Simulation summary

MS-PBEl run on Lu2Cu2SrPbTe6 (Amm2) (remark: doubtful: it includes the strain energy of another functional's geometry) finished: E_f = -0.93 eV per atom